Relaxed structures from a DFT study of the aqueous equilibrium [WO3(OH)]⁻ + C9H7NO ⇌ [WO2(C9H6NO)(OH)2]⁻; ligand, in any protonation state: 8-hydroxyquinolinate

They can include metastable forms and fragments. Learned potentials proposed many of the starting structures.

A dissolved species (9 C, 8 H, 1 N, 5 O and 1 W atoms, charge -1, singlet), relaxed in B3LYP-D4 in a continuum of water:
24
pbc="F F F"
W -0.524 2.5 -1.173
O -1.459 1.485 0.426
C -1.06 0.293 0.849
C -1.642 -0.395 1.908
C -1.149 -1.665 2.292
C -0.086 -2.266 1.641
C 0.535 -1.595 0.554
C 1.629 -2.106 -0.192
C 2.155 -1.366 -1.232
C 1.596 -0.104 -1.538
N 0.578 0.396 -0.859
C 0.042 -0.317 0.168
H -2.483 0.055 2.44
H -1.628 -2.18 3.129
H 0.285 -3.247 1.947
H 2.044 -3.084 0.066
H 2.995 -1.735 -1.823
H 1.993 0.505 -2.354
O -1.566 3.912 -1.084
O 0.772 3.003 0.232
O -1.691 1.342 -2.27
O 0.606 2.794 -2.478
H 0.47 2.871 1.143
H -2.413 0.904 -1.794

A dissolved species (9 C, 6 H, 1 N, 4 O and 1 W atoms, charge -1, singlet), relaxed in B3LYP-D4 in a continuum of water:
21
pbc="F F F"
W -0.349 1.009 -2.889
O 1.346 0.6 -1.847
C 1.377 0.163 -0.58
C 2.533 -0.11 0.13
C 2.439 -0.569 1.471
C 1.223 -0.755 2.101
C 0.02 -0.482 1.395
C -1.293 -0.627 1.913
C -2.382 -0.326 1.115
C -2.175 0.125 -0.208
N -0.96 0.269 -0.715
C 0.119 -0.023 0.055
H 3.508 0.028 -0.343
H 3.365 -0.778 2.014
H 1.169 -1.109 3.133
H -1.431 -0.976 2.939
H -3.402 -0.429 1.488
H -3.019 0.37 -0.858
O 0.629 1.489 -4.286
O -1.376 -0.296 -3.49
O -1.342 2.428 -2.537

A dissolved species (9 C, 8 H, 1 N, 5 O and 1 W atoms, charge -1, singlet), relaxed in B3LYP-D4 in a continuum of water:
24
pbc="F F F"
W -0.545 2.517 -1.128
O -1.503 1.503 0.474
C -1.112 0.306 0.883
C -1.707 -0.401 1.924
C -1.22 -1.677 2.292
C -0.151 -2.27 1.643
C 0.483 -1.582 0.575
C 1.584 -2.084 -0.169
C 2.123 -1.329 -1.191
C 1.571 -0.062 -1.484
N 0.546 0.43 -0.806
C -0.003 -0.296 0.205
H -2.554 0.042 2.452
H -1.711 -2.205 3.114
H 0.214 -3.257 1.935
H 1.992 -3.067 0.078
H 2.968 -1.692 -1.779
H 1.977 0.558 -2.287
O -1.49 3.982 -0.944
O 0.784 3.013 0.248
O -1.791 1.393 -2.178
O 0.476 2.745 -2.536
H 1.565 2.447 0.335
H -2.497 0.986 -1.655

A dissolved species (9 C, 8 H, 1 N, 5 O and 1 W atoms, charge -1, singlet), relaxed in B3LYP-D4 in a continuum of water:
24
pbc="F F F"
W 0.307 -2.718 -0.53
O -1.152 -1.773 0.674
C -1.19 -0.459 0.829
C -2.146 0.214 1.583
C -2.102 1.624 1.701
C -1.124 2.382 1.082
C -0.131 1.733 0.301
C 0.922 2.398 -0.381
C 1.834 1.668 -1.116
C 1.706 0.261 -1.18
N 0.736 -0.384 -0.552
C -0.174 0.316 0.18
H -2.93 -0.358 2.085
H -2.868 2.121 2.303
H -1.1 3.469 1.181
H 0.998 3.487 -0.316
H 2.652 2.153 -1.649
H 2.41 -0.344 -1.755
O -0.278 -4.331 -0.169
O -0.992 -2.183 -1.933
O 1.453 -2.556 1.074
O 1.619 -2.894 -1.682
H -0.592 -1.949 -2.783
H 2.143 -1.877 1.053

A dissolved species with 12 outer waters (9 C, 32 H, 1 N, 17 O and 1 W atoms, charge -1, singlet), relaxed in B3LYP-D4 in a continuum of water:
60
pbc="F F F"
W 0.66 1.258 -0.176
O -0.707 -0.228 0.636
C -0.299 -1.488 0.809
C -1.09 -2.488 1.358
C -0.579 -3.801 1.507
C 0.705 -4.131 1.116
C 1.538 -3.134 0.544
C 2.869 -3.357 0.101
C 3.591 -2.319 -0.452
C 2.994 -1.045 -0.567
N 1.759 -0.808 -0.156
C 1.026 -1.816 0.39
H -2.108 -2.253 1.675
H -1.225 -4.566 1.945
H 1.091 -5.145 1.237
H 3.306 -4.354 0.201
H 4.613 -2.462 -0.804
H 3.538 -0.205 -1.002
O -0.518 2.553 -0.035
O 1.352 1.296 1.639
O -0.046 0.494 -1.897
O 2.075 1.92 -0.95
H 0.721 1.444 2.401
H -1.006 0.299 -1.883
O -0.802 4.449 3.547
H -1.384 4.778 4.248
H -1.363 4.445 2.724
O 3.233 -1.899 -3.907
H 3.192 -2.262 -4.804
H 2.302 -1.942 -3.571
O -4.762 1.689 -0.918
H -5.603 1.219 -1.018
H -4.067 0.998 -1.043
O -2.737 -0.147 -1.213
H -3.02 -1.049 -1.425
H -2.173 -0.233 -0.409
O 3.129 -0.418 2.872
H 2.501 0.165 2.382
H 2.895 -1.316 2.594
O 0.869 1.739 -4.122
H 0.408 1.346 -4.878
H 0.484 1.29 -3.326
O -2.459 0.551 2.559
H -2.826 -0.262 2.935
H -1.87 0.254 1.819
O -0.254 1.752 3.728
H -0.449 2.721 3.716
H -1.095 1.326 3.446
O 0.672 -1.936 -2.945
H 0.044 -2.044 -3.674
H 0.454 -1.053 -2.554
O -4.246 2.486 1.689
H -3.663 1.762 2.015
H -4.49 2.21 0.775
O 3.546 0.889 -4.108
H 3.474 -0.089 -4.036
H 2.613 1.199 -4.118
O -2.218 4.294 1.236
H -2.993 3.706 1.415
H -1.604 3.717 0.727

A dissolved species with 12 outer waters (9 C, 32 H, 1 N, 17 O and 1 W atoms, charge -1, singlet), relaxed in B3LYP-D4 in a continuum of water:
60
pbc="F F F"
W 0.384 0.623 -0.408
O -0.138 -0.379 1.385
C 0.487 -1.486 1.77
C 0.228 -2.155 2.96
C 0.939 -3.337 3.281
C 1.9 -3.865 2.437
C 2.192 -3.206 1.214
C 3.148 -3.653 0.263
C 3.345 -2.937 -0.9
C 2.597 -1.759 -1.126
N 1.704 -1.317 -0.255
C 1.484 -2.014 0.893
H -0.528 -1.762 3.642
H 0.713 -3.842 4.223
H 2.439 -4.779 2.694
H 3.717 -4.564 0.464
H 4.069 -3.258 -1.649
H 2.734 -1.172 -2.034
O -0.816 1.903 -0.2
O 1.792 1.344 0.731
O -0.825 -0.684 -1.224
O 1.254 0.983 -1.899
H 1.674 1.358 1.717
H -1.75 -0.768 -0.875
O 4.437 1.093 -0.033
H 4.351 1.122 -1.009
H 3.506 1.168 0.279
O -1.027 2.22 4.143
H -1.458 1.443 4.532
H -1.588 2.45 3.367
O -2.548 1.642 -4.193
H -1.635 1.257 -4.255
H -3.116 1.009 -4.658
O -0.012 0.602 -4.366
H 0.459 0.873 -3.548
H -0.126 -0.366 -4.231
O -2.461 2.708 1.837
H -1.84 2.476 1.107
H -3.257 3.067 1.382
O -4.607 3.452 0.224
H -4.612 4.384 -0.043
H -4.197 2.969 -0.533
O -3.428 -0.681 -0.418
H -3.521 0.206 -0.836
H -3.293 -0.487 0.541
O -2.746 -0.076 2.193
H -1.795 -0.23 1.981
H -2.813 0.903 2.158
O -3.232 1.877 -1.541
H -2.348 1.935 -1.113
H -3.038 1.809 -2.508
O 3.827 1.231 -2.815
H 2.88 1.117 -2.564
H 4.059 0.41 -3.273
O -0.247 -2.033 -3.47
H -1.028 -2.543 -3.732
H -0.491 -1.612 -2.603
O 1.51 1.457 3.422
H 2.097 2.129 3.8
H 0.595 1.744 3.673
